monoclinic HfO2 (P21/c), interstitial Pd by G0W0@r2SCAN + r2SCAN relaxation energies (remark: a lower state may be missing; less sure for a partly filled d or f shell; the host's gap may be too narrow; not converged with the cell's size; not checked against measurements) -> transition level above valence band (0/-2) 5.16 eV
β-silicon nitride, Y substitutional on Si, minimum-energy configuration at every charge state by DD-r2SCAN (remark: not checked against measurements) -> transition level above valence band (0/-1) 1.21 eV, pressure coefficient of the transition level's height above the valence band (0/-1) 0 meV/GPa, pressure coefficient of the transition level's depth below the conduction band (0/-1) 14 meV/GPa
S on W's site in free-standing monolayer 2H-WS2 by r2SCAN+rVV10 with spin–orbit coupling (remark: such values missed their lab check) -> transition level above valence band (+1/0) -0.14 eV, transition level below conduction band (+1/0) 1.85 eV, transition level relative to the vacuum level (+1/0) -5.86 eV, transition level above valence band (0/-1) 1.25 eV, transition level below conduction band (0/-1) 0.46 eV, transition level relative to the vacuum level (0/-1) -4.48 eV
freestanding monolayer 2H-MoS2 under 4% biaxial tension with one Mo vacancy by HSE06 hybrid DFT (remark: a charge is only barely stable; such values missed their lab check) -> transition level above valence band (+1/0) 0.03 eV, transition level below conduction band (+1/0) 1.25 eV, transition level relative to the vacuum level (+1/0) -6.12 eV
hexagonal La2O3 (P-3m1), Re on La's site by DD-RSH-CAM (remark: spin-orbit coupling matters here, and is left out; less sure for a partly filled d or f shell; r2SCAN misplaces the host's 4f levels; the host's gap may be too wide) -> transition level above valence band (0/-1) 3.98 eV, transition level below conduction band (0/-1) 2.30 eV, transition level above valence band (-1/-4) 5.41 eV, transition level below conduction band (-1/-4) 0.87 eV
B-tantalum pentoxide (C2/c), Pd at an interstitial site by r2SCAN with HSE06 band edges (remark: a lower state may be missing; less sure for a partly filled d or f shell; the host's gap is unsure) -> transition level above valence band (+3/+2) 2.14 eV, transition level below conduction band (+3/+2) 2.60 eV
rutile tin dioxide, Pd substitutional on Sn by HSE06 hybrid DFT (remark: less sure for a partly filled d or f shell; the host's gap may be too narrow) -> transition level above valence band (+1/0) 0.21 eV, transition level below conduction band (+1/0) 2.65 eV
diamond cubic silicon (Fd-3m), W at an interstitial site by r2SCAN with HSE06 band edges (remark: a lower state may be missing; spin-orbit coupling matters here, and is left out; less sure for a partly filled d or f shell) -> transition level above valence band (+1/0) 0.42 eV, transition level below conduction band (+1/0) 0.72 eV; vs measured: Si (Fd-3m): defect level above the valence band 0.4 eV (for W, donor, probably interstitial), defect level above the valence band 0.4 eV (for W, donor, interstitial W, DLTS)
zinc-blende boron nitride, Fe substitutional on B, minimum-energy configuration at every charge state by DD-r2SCAN (remark: not checked against measurements) -> transition level above valence band (0/-1) 3.74 eV, pressure coefficient of the transition level's height above the valence band (0/-1) 4 meV/GPa, pressure coefficient of the transition level's depth below the conduction band (0/-1) 0 meV/GPa
α-Al2O3 (R-3c), interstitial Rh, net spin 1 μB at charge 0 and 0 μB at charge -1 by HISS (remark: this method missed its lab check) -> transition level above valence band (0/-1) 6.80 eV, transition level below conduction band (0/-1) 2.65 eV
an extra Mo atom in phosphosilicate glass with one P to eight Si, mean over cells' lowest sites by DD-PBE0 on r2SCAN geometries (remark: not checked against measurements; the glass is a bond-switching model; an electronic state is unsure; this method may prefer other sites) -> transition level above valence band (+1/0) 6.11 eV
α-quartz silica (P3221), S substitutional on O, total spin moment of 0 μB in the +2 charge state and 1 μB in the +1 charge state by DD-r2SCAN (remark: it has rearranged away from the named sites; the same atoms are lower as another defect) -> transition level above valence band (+2/+1) 1.46 eV, transition level below conduction band (+2/+1) 9.12 eV
4H-silicon carbide (P63mc), N substitutional on C, at the 2b Wyckoff position with 4 Si nearest neighbours, average distance 1.88 Å by HSE06 + a hydrogenic model with r2SCAN's band mass (remark: the host's gap may be too narrow; this method missed its lab check) -> transition level above valence band (+1/0) 3.09 eV, transition level below conduction band (+1/0) 0.05 eV; vs measured: SiC (4H, P63mc): defect level below the conduction band 66 meV (for N, donor, hexagonal site, photoluminescence), defect level below the conduction band 33 meV (for N, 298 K, donor, N concentration 6e16 cm-3)
monoclinic zirconia, Te substitutional on O, on O bonded to 4 Zr at 2.21 Å on average, magnetization 1 μB per cell at charge +5 and 0 μB per cell at charge +4, not the lowest-energy form at charge +4 by HSE06 hybrid DFT (remark: it has rearranged away from the named sites; one charge is never the lowest (negative U); an unsure charge correction) -> transition level above valence band (+5/+4) 1.33 eV, transition level below conduction band (+5/+4) 3.96 eV
diamond-cubic germanium, substitutional Co by r2SCAN with HSE06 band edges (remark: an unsure finite-size correction; spin-orbit coupling matters here, and is left out; less sure for a partly filled d or f shell; this method missed its lab check) -> transition level above valence band (0/-1) 0.22 eV, transition level below conduction band (0/-1) 0.54 eV; vs measured: Ge (Fd-3m): defect level above the valence band 0.2 eV (for Co, acceptor), defect level below the conduction band 0.3 eV (for Co, acceptor)
HfZrO4 (HZO) (Cmmm), Ge substitutional on Hf by r2SCAN with HSE06 band edges + a polaron self-interaction correction (remark: the host's gap may be too narrow) -> transition level above valence band (+1/0) 0.63 eV, transition level below conduction band (+1/0) 4.67 eV
InGaZnO4 (P2/m), Al on Ga's site next to interstitial O, with its cations ordered, in its lowest form at each charge by DD-r2SCAN (remark: not checked against measurements) -> transition level above valence band (+2/+1) 0.76 eV, pressure coefficient of the transition level's height above the valence band (+2/+1) -14 meV/GPa, pressure coefficient of the transition level's depth below the conduction band (+2/+1) 37 meV/GPa
tetragonal BaTiO3 (P4mm), B on Ti's site by HSE06 hybrid DFT (remark: the perfect host is probably unstable at 0 K; the host's gap is unsure; not checked against measurements) -> transition level above valence band (+3/+2) 0.39 eV, transition level below conduction band (+3/+2) 2.98 eV
trigonal lithium niobate, Cr at an interstitial site by r2SCAN with HSE06 band edges (remark: a lower state may be missing; less sure for a partly filled d or f shell; an unsure finite-size correction; a charge may not be stable; the host's gap is unsure; the guest may have taken a host atom's site) -> transition level above valence band (+6/+5) 1.29 eV, transition level below conduction band (+6/+5) 3.74 eV, transition level above valence band (+5/+4) 1.43 eV, transition level below conduction band (+5/+4) 3.60 eV
Zr-site vacancy in a freestanding monolayer of the 1T polytype of ZrS2 by HSE06 hybrid DFT (remark: one charge is never the lowest in HSE06 (negative U); such values missed their lab check) -> transition level above valence band (0/-1) 2.03 eV, transition level below conduction band (0/-1) 0.02 eV, transition level relative to the vacuum level (0/-1) -5.08 eV, transition level above valence band (-1/-2) 1.25 eV, transition level below conduction band (-1/-2) 0.81 eV, transition level relative to the vacuum level (-1/-2) -5.86 eV
K adatom on free-standing monolayer 2H-WSe2 by r2SCAN+rVV10 with spin–orbit coupling (remark: a shallow level, mostly set by the cell's size; depends on the cell's size; such values missed their lab check) -> transition level above valence band (+1/0) 1.07 eV, transition level below conduction band (+1/0) 0.34 eV, transition level relative to the vacuum level (+1/0) -4.02 eV
ferroelectric LiTaO3 (R3c), Ti on Li's site by G0W0@r2SCAN + r2SCAN relaxation energies (remark: less sure for a partly filled d or f shell; a charge may not be stable; the host's gap is unsure; a doubtful quasiparticle; not converged with the cell's size; not checked against measurements) -> transition level above valence band (0/-1) 5.35 eV
alpha-molybdenum ditelluride, P substitutional on Te by HSE06 hybrid DFT (remark: may be too deep; not checked against measurements) -> transition level above valence band (0/-1) 0.44 eV, transition level below conduction band (0/-1) 0.77 eV
CuAu-I ordered GaInAs2 (P-4m2), Ga on the As site, total spin moment of 0 μB in the 0 charge state and 1 μB in the -1 charge state by DD-r2SCAN -> transition level above valence band (0/-1) 0.53 eV, transition level below conduction band (0/-1) 0.12 eV
isolated F adatom on a free-standing β-As monolayer by HSE06 hybrid DFT (remark: depends on the cell's size; such values missed their lab check) -> transition level above valence band (+1/0) 0.74 eV, transition level below conduction band (+1/0) 1.53 eV, transition level relative to the vacuum level (+1/0) -5.12 eV
rhombohedral Sb2Te3 (R-3m), Mg on Sb's site by DD-RSH-CAM + a hydrogenic model with r2SCAN's band mass (remark: an unsure finite-size correction; spin-orbit coupling matters here, and is left out; this method missed its lab check) -> transition level above valence band (0/-1) 0.00 eV, transition level below conduction band (0/-1) 0.28 eV
interstitial Cu inside the layer of free-standing monolayer InSe by r2SCAN+rVV10 (remark: depends on the cell's size; the same atoms are lower as another defect; such values missed their lab check) -> transition level above valence band (0/-1) 1.90 eV, transition level below conduction band (0/-1) 0.17 eV, transition level relative to the vacuum level (0/-1) -4.37 eV